With PBE, we obtain for Pb2SnGeCl8 in Pm a Ge–neighbour distance averaged over the 7 closest atoms of 3.043 angstrom.